Calculated properties

compound & space group & system & experiment & theory & remark & result \\
\hline
Al$_2$AsIn$_4$N$_5$ & Cm, monoclinic & neutral N vacancy defect (next to 4 In), 36-atom cell & - & r2SCAN+rVV10 & - & DOS within ~0.4 eV of E$_F$ 0.149 states/eV per atom \\
NbNiPZr(0 1 0) surface & P2$_1$/m, monoclinic & 8.9 Å film & - & LDA & - & WF 4.06 eV \\
PtS$_6$SnTa & - & neutral S vacancy defect (next to 1 Pt and 2 Sn) in a sheet, 27-atom cell & - & HSE06 & - & DOS within ~0.4 eV of E$_F$ 0.207 states/eV per atom \\
chalcopyrite silver indium sulfide & I$\bar{4}$2d, tetragonal & Y-on-Ag substitution, 1 in 8 & undoped AgInS2 (chalcopyrite, I-42d): band gap = 1.91 eV (300 K, direct, photoconductivity) & r2SCAN & - & calculated largest eigenvalue gap in the neighborhood of the Fermi level 0.788 eV; calculated HOMO-LUMO gap 0.000 eV \\
CGeSi & I$\bar{4}$m2, tetragonal & - & - & r2SCAN & - & lattice parameter a 3.383 Å; unit cell dimension c 14.65 Å \\
Ga$_3$GeSc$_4$ & Pmm2, orthorhombic & Sn-on-Ga substitution (site 1 of 3), 1 in 12 & - & BEEF-vdW & doubtful: it includes the strain energy of another functional's geometry & substitution energy 0.10 eV \\
Nb$_3$W & R$\bar{3}$m, rhombohedral & neutral antisite W on the Nb sublattice, 32-atom cell, Nb-rich & - & PBEsol & - & energy of formation -0.03 eV \\
CoMnRhTi & F$\bar{4}$3m, cubic & - & - & AM05 & - & mean atomic volume 13.0 Å³ per atom \\
Ti5Ni3 & P4/mmm & Mn substituting for Ti (14-fold site), 1 in 20 & - & HSE06 & - & substitution energy 2.75 eV \\
IrSrTa(1 0 0) surface & P4/nmm, tetragonal & 6.8 Å film & - & PBEsol & - & DOS within ~0.2 eV of E$_F$ 1.386 states/eV per atom \\
PtSSi(1 0 0) surface & Pca2$_1$, orthorhombic & 5.8 Å film & - & EV93 & - & ionization energy 5.40 eV \\
Y6AsSe5 & C2/m & - & - & r2SCAN & - & lattice parameter a 7.073 Å; unit-cell edge length b 12.24 Å; unit cell dimension c 7.076 Å; mass density 5.767 g/cm³; mean nearest-neighbor separation 2.842 Å; angle between the a and c axes of the conventional cell 109.4 deg \\
Hf3PtAl3Ge2 & P31m & neutral Ge-on-Al antisite, 27-atom cell, from the pure elements & - & r2SCAN & - & energy of formation 1.17 eV \\
AlGe$_2$InO$_8$Sr & P3, trigonal & - & - & r2SCAN & doubtful & directionally averaged hole effective mass (harmonic mean) 6.509 m_e \\
Nb$_{12}$Sb$_3$Ta & Pmmm, orthorhombic & neutral antisite Sb on the Nb sublattice (site 2 of 5), 32-atom cell, from the pure elements & - & r2SCAN & - & energy of formation 1.99 eV \\
Zr2BiAs & P63/mmc & Sb substituting for Bi, 1 in 8 & - & optB88-vdW & - & DOS within ~0.4 eV of E$_F$ 0.363 states/eV per atom \\
β-molybdenum diboride & R$\bar{3}$m, rhombohedral & Fe-on-Mo substitution, 1 in 8 & - & PBEsol & - & DOS within ~0.4 eV of E$_F$ 0.348 states/eV per atom \\
IrPd5 & P-6m2 & (11-20) surface, 8.2 Å film & - & r2SCAN & - & surface formation energy 1.86 J m-2 \\
Co2Ga3Sn & Fmm2 & - & - & PET-OMat-S (machine-learned potential) & doubtful: the cell and its end members may not have kept one structure & alloy formation enthalpy from the I4/mcm parent compounds CoSn$_2$ and CoGa$_2$ 42.28 meV atom⁻¹ \\
Y5Ge3 & P63/mcm & Li substituting for Ge, 16.7% Li & - & r2SCAN & - & lattice parameter a 8.547 Å; unit cell dimension c 6.454 Å; mean dopant–neighbour distance over the 11 closest atoms 3.276 Å; volume change per atom 2.069 % \\
IrO2 & P42/mnm & Ti substituting for Ir, 1 in 8 & - & HSE06 & - & DOS within ~0.4 eV of E$_F$ 0.309 states/eV per atom \\
HfNbS$_6$Sn & P312, trigonal & - & - & r2SCAN+D3(BJ) & - & mean atomic volume 22.0 Å³ per atom \\
La2Pt3NiAl4 & P-4m2 & neutral Pt vacancy (5-fold site), 30-atom cell & - & r2SCAN & - & average outward displacement of the defect's nearest neighbors 0.075 Å; largest host-atom relaxation distance 0.135 Å \\
NiZr$_3$(1 0 0) surface & Cmcm, orthorhombic & 8.0 Å film & - & LDA & - & WF 3.64 eV \\
Pb$_4$Se$_4$SnTe(0 1 0) surface & Cm, monoclinic & 8.7 Å film & - & LAK & doubtful: it includes the strain energy of another functional's geometry & surface formation energy 0.19 J m-2 \\
AuLaNi$_4$ & P$\bar{6}$m2, hexagonal & neutral Ni vacancy defect (6-fold site), 36-atom cell & - & r2SCAN & - & DOS within ~0.4 eV of E$_F$ 0.797 states/eV per atom; spin polarisation near the Fermi level -48.04 %; net spin magnetisation per cell 7.386 μB; maximum atom-resolved spin moment 0.447 μB \\
AlTa$_5$W$_4$(1 1 0) surface & P4/mmm, tetragonal & 4.6 Å film & - & r2SCAN+SOC & - & WF 4.78 eV \\
La$_3$Pd(1 0 0) surface & Pnma, orthorhombic & 7.2 Å film & - & HISS & - & calculated band-gap energy 0.00 eV \\
ordered La$_4$As$_{2.5}$P$_{0.5}$ & I$\bar{4}$, tetragonal & K-on-La substitution (9-fold site), 1 in 16 & - & LDA & - & DOS within ~0.4 eV of E$_F$ 0.810 states/eV per atom \\
Fe$_2$Mn$_3$Ni$_3$Pd$_2$ & P4mm, tetragonal & Zn-on-Mn substitution (site 2 of 3), 16.7% Zn & - & r2SCAN & - & DOS within ~0.4 eV of E$_F$ 0.492 states/eV per atom; spin polarisation near the Fermi level -45.82 %; net spin magnetisation per cell 36.42 μB; maximum atom-resolved spin moment 3.831 μB \\
In$_3$SbSe$_2$ & I4/mmm, tetragonal & neutral antisite Sb on the In sublattice (next to 1 Sb and 5 Se), 30-atom cell, from the pure elements & - & PBEsol & - & energy of formation 0.80 eV \\
Ag$_2$Ta$_3$ & - & film, in (110) orientation,, about 7 Å thick, with Cd for the outermost Ag & - & PBEsol & - & DOS within ~0.2 eV of E$_F$ 0.851 states/eV per atom \\